Simulation summary

DFT (LDA) gives GeSi7 (space group Pmm2, orthorhombic) a lowest optical phonon frequency at Γ (imaginary shown as negative) of 109.5 cm-1.

DFT-PBE gives InAl3NAs3 (space group Cm, monoclinic) a density of 4.183 g/cm^3, an average nearest-neighbor distance ⟨d_NN⟩ of 2.302 angstrom, an a of 6.756 angstrom, a b lattice parameter of 3.949 angstrom, a c of 25.96 angstrom and a cell angle beta (conventional cell) of 94.98 °.

DFT-PBE predicts that Hf2Ti2C3N (space group R3m, rhombohedral) (-0.8% uniaxial strain along [1-100]) has an a of 3.159 angstrom, a c of 30.93 angstrom, a density of 9.326 g/cm^3, an average nearest-neighbor distance ⟨d_NN⟩ of 2.205 angstrom, a distance from titanium to the closest atom in its first coordination shell of 2.147 angstrom and a longest Ti bond length in the first coordination shell of 2.254 angstrom.

DFT (LDA) gives YAlO3 (space group R32) (-2% uniaxial strain along [0001]) an electron band mass of 0.49 m0.

PET-MAD-S 1.6 (machine-learned potential) gives LuYAl2O6 (space group R32, rhombohedral) (+1.5% biaxial strain in the (10-10) plane) (remark: doubtful: the cells may differ in a second way, such as a distortion that only some of them made, so their differences needn't come from the stated change) a cell volume per atom of 10.2 Å^3/atom.

GW (G0W0@PBE) predicts that anatase-type SnO2 (space group I41/amd) has a theoretical VBM–CBM gap of 3.12 eV. As measured, SnO2 (rutile, P42/mnm) has a band gap of 3.7 eV (0 K).

DFT-r2SCAN predicts that rock-salt germanium carbide has a cell volume per atom of 10.3 Å^3/atom.

DFT-PBEsol gives Ni3Cu (space group Pmmm, orthorhombic) an average DOS within approximately ±0.2 eV of the Fermi level of 1.410 states/eV per atom, a mean Fermi velocity ⟨v_F⟩ of 1.987 10⁵ m/s, a degree of spin polarisation around E_F of -72.22 % and a maximum spin magnetic moment on a single atom of 0.546 Bohr magnetons.

SevenNet-0 (machine-learned potential) predicts that TiWC (space group P3m1, trigonal) (-2% biaxial strain in the (10-10) plane) has a cell volume per atom of 12.7 Å^3/atom.

DFT-r2SCAN gives Mg5Au (space group R32, rhombohedral) an E_form of -0.21 eV per atom.

PET-OMat-S (machine-learned potential) gives Ge5Si7 (space group Cm, monoclinic) a lowest optical phonon frequency at Γ (imaginary shown as negative) of 65.22 cm-1.

RPBE gives CdSnSi2O7 (space group C2, monoclinic) a theoretical E_g^dir of 3.098 eV.